With r2SCAN+rVV10, we obtain for WCl6 adsorbed on Si0.5Ge0.5(100)-(2×1), with one H on each dimer atom (coverage 0.82 per nm², intact) (remark: the gap nearly closes, so it's sensitive to the cell and method; one random arrangement of the alloy) a closest-contact distance between adsorbate Cl and surface Ge atoms not bonded to each other of 3.29 Å and a largest Δr(W–Cl) upon adsorption of 0.023 Å.